* elpasolite caesium silver antimony chloride: GGA-PBEsol lowest ω_opt(Γ) (< 0 if imaginary) 21.85 cm^-1, orientationally averaged electronic relative permittivity ε_r,∞ 4.869, long-wavelength index of refraction (isotropic average) 2.207, optical birefringence (extraordinary minus ordinary) 0.000
* WC-type vanadium mononitride: GGA-PBE lowest ω_opt(Γ) (< 0 if imaginary) 543.0 cm^-1
* Fe₄PtNi₂ [R3̄m]: EAM (force field) lowest ω_opt(Γ) (< 0 if imaginary) 117.8 cm^-1
* GeSi5C5Sn [R3], -2% biaxial strain in the (0001) plane: GGA-PBE lowest ω_opt(Γ) (< 0 if imaginary) 141.9 cm^-1, orientationally averaged electronic relative permittivity ε_r,∞ 9.281, long-wavelength index of refraction (isotropic average) 3.046
* WO3 [Pm-3m]: GGA-PBE lowest ω_opt(Γ) (< 0 if imaginary) -286.3 cm^-1
* InAlO₃ [R3m], +0.8% uniaxial strain parallel to [0001]: SevenNet-l3i5+D3(BJ) (machine-learned potential) lowest ω_opt(Γ) (< 0 if imaginary) 173.4 cm^-1
* HfSi₅C₆ [P3m1]: GFN1-xTB (tight binding) lowest ω_opt(Γ) (< 0 if imaginary) 46.33 cm^-1
* AgCuCl₂ [R3m], at a pressure of 1.5 GPa: PET-OMAD-S (machine-learned potential) lowest ω_opt(Γ) (< 0 if imaginary) 18.33 cm^-1
* TaSi₂ (tantalum disilicide) [I4/mmm]: SevenNet-0 (machine-learned potential) lowest ω_opt(Γ) (< 0 if imaginary) 185.9 cm^-1
* In₃GaAs₂Bi₂ [R3m]: PET-OMAD-S (machine-learned potential) lowest ω_opt(Γ) (< 0 if imaginary) 22.50 cm^-1
* Ga₃PSb₂ [Imm2]: LDA lowest ω_opt(Γ) (< 0 if imaginary) 55.88 cm^-1
* K5PH2 [P4/mmm]: PET-OMat-S+D3(BJ) (machine-learned potential) lowest ω_opt(Γ) (< 0 if imaginary) 58.33 cm^-1
* HfZrI₈ [P2]: PBE+D3(BJ) lowest ω_opt(Γ) (< 0 if imaginary) 25.94 cm^-1
* YB₆ (yttrium hexaboride) [Pm3̄m]: PET-MAD-S 1.6 (machine-learned potential) lowest ω_opt(Γ) (< 0 if imaginary) 68.14 cm^-1
* 3R-MoSSe [R3m], +3% strain along the [112̄0] axis, no transverse cell relaxation: SevenNet-l3i5+D3(BJ) (machine-learned potential) lowest ω_opt(Γ) (< 0 if imaginary) 168.7 cm^-1
* W₂MoSe₉ [Cmmm]: PET-MAD-S 1.6 (machine-learned potential) lowest ω_opt(Γ) (< 0 if imaginary) -79.93 cm^-1